Calculations on Na2CuSe2 (Cmc21) with r²SCAN yield a spectral extent of optical hyperbolicity of 0.36 eV and an average interband ε₂ between 800 and 2500 nm of 6.4.
With r²SCAN, we obtain for Ca2Cu2O5 (Pna21) a Bader volume averaged over Ca sites of 12.0 Å³, a Bader volume averaged over Cu sites of 10.2 Å³ and a Bader volume averaged over O sites of 14.3 Å³.
With r²SCAN, we obtain for tetragonal La2ScAu3Al4 (P-4m2) a spectral extent of optical hyperbolicity of 0.00 eV and an average interband ε₂ between 800 and 2500 nm of 33.
With r2SCAN+rVV10, we obtain for rhombohedral Tl3Np3PuSe8 (R-3m) a ΔEf of -1.41 eV per atom.
With r2SCAN+rVV10, we obtain for Cs3Ag2PdBr9 (P-3m1) an occupation n_4p per Br atom of 5.5 and a DOS-weighted average of E − EF over occupied Br 4p states of -2.15 eV.
With r²SCAN, we obtain for tetragonal SrTiPt2Zn (I-4m2) a shortest Pt–Zn bond length of 2.59 Å, a shortest Ti–Pt bond length of 2.59 Å and a shortest Sr–Pt bond length of 3.25 Å.
Calculations on tetragonal Mg14InAl (P4/mmm) with r²SCAN yield a Fermi-level density of states of 0.40 per eV per atom.
Calculations on hexagonal ScWB4 (P6/mmm) with r²SCAN yield a PDOS(EF) of scandium 3d orbitals per eV per atom of Sc of 0.28, a PDOS(EF) of tungsten 5d orbitals per eV per atom of W of 0.78 and a PDOS(EF) of boron 2p orbitals per eV per atom of B of 0.12.